Simulation summary

When InBS$_2$ (I4/mcm) is calculated with r2SCAN, the calculated Kane energy of the transition across the least direct gap is 0.00 eV.
When CaMnO$_3$ (R$\bar{3}$) is calculated with r2SCAN+U, the calculated Kane energy of the transition across the least direct gap is 0.11 eV, the calculated height of the onset of absorption above the band gap is 0.04 eV, the birefringence at 589 nm is 0.257 and the refractive index at 589 nm is 2.61.
When La$_2$ZnO$_4$ (Pnma) is calculated with r2SCAN, the calculated Kane energy of the transition across the least direct gap is 0.57 eV.
We ran r2SCAN+U on VO (P6$_3$/mmc) (gap: HSE06, wavelength: 589, thickness: 500) and found that its calculated Kane energy of the transition across the least direct gap is 0.00 eV.